First-principles data

We ran DFT (r2SCAN) on TiRhPdCu (Pmmm) and found that its transverse speed of sound in a polycrystal is 3.045 km/s and its elastic Debye temperature is 423.1 K.

We ran DFT-PBEsol on BaSrCaF6 (Imm2) and found that its transverse speed of sound in a polycrystal is 2.612 km/s and its elastic Debye temperature is 344.8 K.

When Ba2Sb2S5 (P2_1/c) is calculated with DFT-PBEsol, the transverse speed of sound in a polycrystal is 1.892 km/s and the elastic Debye temperature is 207.8 K.

When Sc2Zr2FeRuCo2 (I4mm) is calculated with PET-OMat-S (machine-learned potential), the transverse speed of sound in a polycrystal is 2.941 km/s and the elastic Debye temperature is 387.4 K.

We ran MACE-MPA-0 (machine-learned potential) on CsRbPdH4 (P-4n2) and found that its transverse speed of sound in a polycrystal is 1.275 km/s and its elastic Debye temperature is 149.5 K.

We ran HISS on Cs2TeBr4I2 (I4/mmm) and found that its transverse speed of sound in a polycrystal is 1.062 km/s and its elastic Debye temperature is 102.0 K.

We ran DFT (r2SCAN) on ordered Na0.75Li0.25HTe (P1) (remark: doubtful) and found that its transverse speed of sound in a polycrystal is 0.965 km/s and its elastic Debye temperature is 105.7 K.

We ran DFT-PBEsol on InScAl3Sb5 (Imm2) and found that its transverse speed of sound in a polycrystal is 1.411 km/s and its elastic Debye temperature is 151.2 K.

When ordered Hg0.2Zn0.8Te0.6S0.4 (P1) is calculated with PET-OMAD-S (machine-learned potential), the transverse speed of sound in a polycrystal is 1.986 km/s and the elastic Debye temperature is 225.7 K.

We ran DFT (r2SCAN) on Al2B3N4P (Imm2) and found that its transverse speed of sound in a polycrystal is 7.529 km/s and its elastic Debye temperature is 1199 K.

We ran SG4 on ZrGeO4 (Cmmm) and found that its transverse speed of sound in a polycrystal is 4.340 km/s and its elastic Debye temperature is 645.8 K.

When ordered AlP0.75As0.25 (P3m1) is calculated with DFT-PBEsol, the transverse speed of sound in a polycrystal is 3.952 km/s and the elastic Debye temperature is 474.8 K.

When Mg2Ge2PN3 (C2) is calculated with PET-OMAD-S (machine-learned potential), the transverse speed of sound in a polycrystal is 3.739 km/s and the elastic Debye temperature is 518.1 K.

We ran DFT-PBEsol on Ba2CuAgO3 (Cm) and found that its transverse speed of sound in a polycrystal is 1.769 km/s and its elastic Debye temperature is 213.5 K.

We ran DFT-PBEsol on CoPtB2 (Amm2) and found that its transverse speed of sound in a polycrystal is 2.592 km/s and its elastic Debye temperature is 416.7 K.

When Ti3Ta2NbMo3Al3 (Cmm2) is calculated with PET-OMAD-S (machine-learned potential), the transverse speed of sound in a polycrystal is 2.938 km/s and the elastic Debye temperature is 387.3 K.

When Hf2SnPbO8 (C2) is calculated with DFT-PBEsol, the transverse speed of sound in a polycrystal is 1.986 km/s and the elastic Debye temperature is 295.9 K.

We ran DFT-PBEsol on ordered SiS0.5Se1.5 (C2) and found that its transverse speed of sound in a polycrystal is 2.101 km/s and its elastic Debye temperature is 238.1 K.

When ordered In0.2Ga0.4Al0.4P (I-4m2) is calculated with DFT-PBEsol, the transverse speed of sound in a polycrystal is 3.520 km/s and the elastic Debye temperature is 421.0 K.

When Nb3Co4Zn (R-3m) is calculated with DFT-PBEsol, the transverse speed of sound in a polycrystal is 2.061 km/s and the elastic Debye temperature is 293.1 K.

We ran DFT-PBEsol on Fr2Ga2As2O (C2/m) and found that its transverse speed of sound in a polycrystal is 1.719 km/s and its elastic Debye temperature is 189.6 K.

We ran DFT-PBEsol on Al2BP2As (P3m1) and found that its transverse speed of sound in a polycrystal is 4.228 km/s and its elastic Debye temperature is 531.4 K.

When Sr3Mg2CoO6 (C2) is calculated with rigid-ion Morse (force field), the transverse speed of sound in a polycrystal is 2.302 km/s and the elastic Debye temperature is 308.6 K.

We ran EAM (force field) on Ni3Au3Ag2 (Fmm2) and found that its transverse speed of sound in a polycrystal is 1.578 km/s and its elastic Debye temperature is 215.5 K.